Formula	Symmetry	System	Theory	Remark	Result
S2SnZn	-	In_Zn defect in a sheet, 1 of 8 replaced	DFT-HSE06	doubtful	electron affinity 4.4 eV
F3OOs	Cmcm	2D sheet, layer number N = 1	r2SCAN+D3(BJ)-ATM	-	electron work function 7.9 eV
PtRu	P4/nmm	Zn_Pt defect, 1 of 16 replaced	DFT-r2SCAN	-	electronic DOS in a window of about ±0.4 eV centered on the Fermi energy 0.871 states/eV per atom
C40 molybdenum disilicide	-	Mg_Si defect, 1 of 18 replaced	DFT-PBEsol	-	substitution energy 1.1 eV
(110) AsIn2Sb surface	Pmc21	thickness t = 7.7 Å	DFT-PBEsol	-	surface energy 0.4 J/m^2
Y6CuBi2	P31m	neutral Bi interstitial, 27-atom cell	DFT-HSE06	-	electronic DOS in a window of about ±0.4 eV centered on the Fermi energy 0.654 states/eV per atom; spin polarisation of the electronic states near the Fermi level -14.39 %; total magnetic moment per cell 11.03 Bohr magnetons; largest on-site spin moment 0.418 Bohr magnetons
(100) PdSc2Si2 surface	P4/mbm	thickness t = 6.3 Å	DFT (LDA)	doubtful: it includes the strain energy of another functional's geometry	surface energy 2.0 J/m^2
perovskite LaNO2Zr	-	C_N defect, 1 of 8 replaced	DFT-PBEsol	-	substitution energy 4.2 eV
N6NbTiZr4	P3m1	neutral Zr_Nb defect, pure-element reservoirs, 48-atom supercell	mBEEF	doubtful: it includes the strain energy of another functional's geometry	E_form -1.9 eV
AuCo2Sn	Pmmm	+1% (100) epitaxial strain, {110} in tetragonal indexing	DFT-PBEsol	-	a-axis lattice constant 3.556 Å; cell parameter along the b axis 3.956 Å; lattice constant c 4.033 Å
hexagonal magnesium boron nitride	-	Pd_B defect, 1 of 8 replaced	PBEsol+SOC	-	total magnetic moment per cell 1 Bohr magnetons; largest on-site spin moment 0.432 Bohr magnetons; magnitude of the largest atomic orbital magnetic moment 0.042 Bohr magnetons
Ni4CuIn	F-43m	-	DFT (LDA)	not the ground state; doubtful	electronic DOS in a window of about ±0.4 eV centered on the Fermi energy 1.007 states/eV per atom
CoCu4	-	(0001)-oriented film, t_film ≈ 10 Å, surface ∥ parent {111}_cubic, outermost Cu → Ag	DFT-HSE06	-	magnetic moment per atom 0.4 Bohr magnetons per atom
Ti3VCN3	R3m	O substituting for N (site 2 of 3), 1 in 12	HSE03	-	electronic DOS in a window of about ±0.4 eV centered on the Fermi energy 0.319 states/eV per atom
Cd8PbSe2SnTe8	Cmmm	-	r2SCAN-L	doubtful: it includes the strain energy of another functional's geometry	enthalpy of mixing ΔH_mix from the I4/mmm end members SnCd4SeTe4 and PbCd4SeTe4 -0.725 meV/atom
MgPtCu4	F-43m	neutral Cu-on-Mg antisite, 24-atom cell	DFT-r2SCAN	-	electronic DOS in a window of about ±0.4 eV centered on the Fermi energy 0.344 states/eV per atom
Ga4IrRu2Sr	R-3m	neutral V_Sr defect, cell size N_atoms = 32	r2SCAN+SOC	-	electronic DOS in a window of about ±0.4 eV centered on the Fermi energy 0.529 states/eV per atom
L12 GeNi3	-	Cu_Ge defect, 1 of 8 replaced	DFT-r2SCAN	-	substitution energy 1.4 eV
(110) Fe5Ni2PdPt2 surface	P4/mmm	thickness t = 7.4 Å	EV93	-	magnetic moment per atom 1.7 Bohr magnetons per atom
BiSbZr6	Pm-3	neutral V_Sb defect, cell size N_atoms = 32	DFT-r2SCAN	-	mean outward relaxation of the nearest neighbours around the defect 0.057 Å; maximum host-atom displacement 0.076 Å
(100) AuBr6Cs2Cu surface	I4/mmm	thickness t = 15.1 Å	DFT-HSE06	-	E_vac − E_VBM 6.5 eV
Ag2V3S6Te	P-62m	-	v2-sregTM	-	electronic DOS in a window of about ±0.4 eV centered on the Fermi energy 0.442 states/eV per atom
Al5Co4Si	C2/m	-	PET-OMat-S (machine-learned potential)	-	enthalpy of formation -0.5 eV/atom
(001) monoclinic europium(II) iodide surface	-	thickness t = 7.7 Å	DFT-PBEsol	-	largest on-site spin moment 6.936 Bohr magnetons
BiCa2MgSb	Cmc21	neutral V_Sb defect, pure-element reservoirs, 30-atom supercell	DFT-r2SCAN	-	E_form 4.0 eV
Al3As2P	Imm2	-	DFT-PBEsol	-	low-frequency dielectric constant 11
zirconium tetrafluoride (ZrF4)	P21/c	(001) facet, thickness t = 7.7 Å	sX-LDA	-	E_vac − E_VBM 12.6 eV
sodium pyrosulfate (Na2S2O7)	P-1	neutral V_O defect (site 2 of 7), pure-element reservoirs, 44-atom supercell	BLYP	doubtful: it includes the strain energy of another functional's geometry	E_form 2.0 eV
cubic titanium disulfide	-	-	DFT-HSE06	-	calculated occupied-unoccupied gap 0.015 eV
Au5Cu2	C2/c	-	DFT-r2SCAN	-	a-axis lattice constant 12.82 Å; cell parameter along the b axis 4.771 Å; lattice constant c 7.333 Å; ρ_calc 16.50 g/cc; avg. NN distance r_NN 2.712 Å; angle between the a and c axes of the conventional cell 93.85 deg
CdCsHgRbSb2	P3m1	neutral V_Rb defect, cell size N_atoms = 24	AM05	doubtful	total magnetic moment per cell 0.001 Bohr magnetons; largest on-site spin moment 0.000 Bohr magnetons
Ir4LiNa3Sn4Ti4	P-43m	-	DFT-PBEsol	-	energy at which optical absorption first reaches 10 per micrometre 1.514 eV; R(589 nm) 62.17 %; n at 589 nm 4.363; k at 589 nm 4.168; n at 193 nm 1.722; k at 193 nm 2.299